Simulation summary

YTe₂ (yttrium telluride) [P4/nmm, #129] | r²SCAN+rVV10, from the optical spectrum | conduction-electron plasma energy: 5.00 eV
C2 Cs1 In1 O6 [R-3c, #167], temperature: 300 | Boltzmann equation in PET-MAD, on a structure that the potential relaxed and DFT didn't | average lattice thermal conductivity at 300 K from the Boltzmann transport equation with a machine-learned potential: 1.25 W/mK | direction-averaged LTC in the isotopically pure limit at 300 K (MLP-based phonon BTE): 1.26 W/mK | mode-averaged relative phonon linewidth ⟨Γ/ω⟩ (MLFF + BTE, 300 K): 4.7 % | wave-like tunneling fraction of κL at 300 K from the Boltzmann transport equation with a machine learning potential: 22 % | proportion of heat-carrying phonon scattering due to 4-phonon interactions at 300 K (Peierls-Boltzmann equation, machine-learning force field): 21 % | phonon MFP at 50% of cumulative κL at 300 K from the Boltzmann transport equation with an MLIP: 10.0 nm